Co2Pd (Immm), -3% biaxial strain in the (001) plane by MEAM (force field) (remark: doubtful: it relaxed to a cell whose proportions differ from the given one's by over 8%) → strain energy 28.20 meV/atom, mean in-plane normal stress in the tension-positive convention -11.94 GPa
TiNbAlC (P-3m1), +1.2% uniaxial strain parallel to [0001] by PET-OMAD-S (machine-learned potential) → strain energy 1.317 meV/atom, σ (uniaxial, tension positive) 2.623 GPa
Rb2GeS3 (C2/m), +3% biaxial strain in the (001) plane by PBEsol → strain energy 3.928 meV/atom, mean in-plane normal stress in the tension-positive convention 0.834 GPa
zinc-blende CdTe (F-43m), (111)-plane biaxial strain: +1% by PBEsol → strain energy 1.408 meV/atom, mean in-plane normal stress in the tension-positive convention 0.730 GPa
M'-YTaO4 (P2/c), -1% biaxial strain in the (100) plane by AM05 → strain energy 2.115 meV/atom, mean in-plane normal stress in the tension-positive convention -2.840 GPa
InGa3Se4 (P3m1), -1.5% uniaxial strain along [11-20] by PBE+D3(BJ) → strain energy 1.454 meV/atom, σ (uniaxial, tension positive) -1.183 GPa
CoPd3Ni2 (C2/m), -3% uniaxial strain parallel to [001] by EAM (force field) → strain energy 5.736 meV/atom, σ (uniaxial, tension positive) -4.506 GPa
C15b HfNi5, uniaxial [110] strain of +3%, laterally clamped by SevenNet-0 (machine-learned potential) → strain energy 9.610 meV/atom, σ (uniaxial, tension positive) 8.024 GPa
CdZnSeTe (R3m), (0001)-plane biaxial strain: +1.6% by PBE → strain energy 3.776 meV/atom, mean in-plane normal stress in the tension-positive convention 1.330 GPa
BiSbSe2Te (R3m), (0001)-plane biaxial strain: +1.5%, cell clamped out of plane by r2SCAN+D3(BJ) → strain energy 4.124 meV/atom, mean in-plane normal stress in the tension-positive convention 1.493 GPa
Ba2SrTi3O9 (P3m1), (001)-plane biaxial strain: -1.5% by rigid-ion Morse (force field) (remark: doubtful) → strain energy 7.068 meV/atom, mean in-plane normal stress in the tension-positive convention -6.101 GPa
BiSb3Se3Te3 (R3m), (001)-plane biaxial strain: -1.5% by rev-vdW-DF2 → strain energy 3.551 meV/atom, mean in-plane normal stress in the tension-positive convention -1.194 GPa
zinc-blende HgSe, (111)-plane biaxial strain: -2.4% by PBE → strain energy 8.454 meV/atom, mean in-plane normal stress in the tension-positive convention -1.854 GPa
SrCu2O2 (I41/amd), (001)-plane biaxial strain: +2% by rigid-ion Morse (force field) (remark: doubtful: it relaxed to a cell whose proportions differ from the given one's by over 8%) → strain energy 3.007 meV/atom, mean in-plane normal stress in the tension-positive convention 1.668 GPa
ordered Sc0.5In0.5N (P4/mmm), sheared by +1.12% between the [100] and [001] axes by r2SCAN → strain energy 0.669 meV/atom, shear stress τ 1.581 GPa
WZ AlAs, (10-10)-plane biaxial strain: -3% by MS2 → strain energy 21.48 meV/atom, mean in-plane normal stress in the tension-positive convention -5.028 GPa